ordered PbS0.25Se0.75 [Cmmm]
functional: HSE06
ΔHf: -0.59 eV per atom

In3Y3RhCuZn [P-62c]
functional: MACE-MPA-0 (machine-learned potential)
ΔHf: -0.56 eV per atom

PdAu3Ga6 [P3m1]
functional: MACE-MPA-0 (machine-learned potential)
ΔHf: -0.28 eV per atom

Sc5Ag4In [P4/mmm]
functional: MS2
remark: doubtful: it includes the strain energy of another functional's geometry
ΔHf: -0.35 eV per atom

AuSn [P6/mmm]
functional: MACE-MPA-0 (machine-learned potential)
remark: doubtful: it relaxed to a cell whose proportions differ from the given one's by over 8%
ΔHf: 0.00 eV per atom
measured: AuSn (hexagonal, P63/mmc): formation enthalpy -30.5 kJ/mol (298 K)

Al6MoO12 [R-3]
functional: r2SCAN
ΔHf: -2.90 eV per atom

TiV4Mo [Cmmm]
functional: HSE06
ΔHf: -0.03 eV per atom

Zr4Ti4CuAg3 [I4mm]
functional: PBEsol
ΔHf: -0.07 eV per atom